Calculated properties

Cs3PdAu2Br9 in P-3m1
functional: r²SCAN+rVV10
interband ε_2 at 0.5 eV: 24
interband ε_2 at 0.75 eV: 11
interband ε_2 at 1 eV: 8.5
interband ε_2 at 1.25 eV: 4.4
interband ε_2 at 1.5 eV: 2.8
interband ε_2 at 2 eV: 1.6

Y₄Rh₇Si₆ in Im3̄m
functional: DFT-r2SCAN
interband ε_2 at 3 eV: 15
interband ε_2 at 5 eV: 8.9

TaPd₉In₂ in P4/mmm
functional: DFT-r2SCAN
interband ε_2 at 0.5 eV: 29
interband ε_2 at 0.75 eV: 37
interband ε_2 at 1 eV: 28
interband ε_2 at 1.25 eV: 36
interband ε_2 at 1.5 eV: 46
interband ε_2 at 2 eV: 40

Sr4Pd in Pm-3m
functional: DFT-r2SCAN
interband ε_2 at 3 eV: 3.1
interband ε_2 at 5 eV: 1.4

ScHf₄Zn₅ in P4/mmm
functional: DFT-r2SCAN
interband ε_2 at 3 eV: 14
interband ε_2 at 5 eV: 7.4

SrCaFeO4 in I4mm
functional: r²SCAN+U
interband ε_2 at 3 eV: 5.9
interband ε_2 at 5 eV: 0.82

Cu2SiTe4 in I-42m
functional: r²SCAN+rVV10
interband ε_2 at 0.5 eV: 58
interband ε_2 at 0.75 eV: 24
interband ε_2 at 1 eV: 14
interband ε_2 at 1.25 eV: 6.3
interband ε_2 at 1.5 eV: 2.5
interband ε_2 at 2 eV: 2.3

CaYPtCu in Amm2
functional: DFT-r2SCAN
interband ε_2 at 0.5 eV: 44
interband ε_2 at 0.75 eV: 53
interband ε_2 at 1 eV: 39
interband ε_2 at 1.25 eV: 26
interband ε_2 at 1.5 eV: 18
interband ε_2 at 2 eV: 13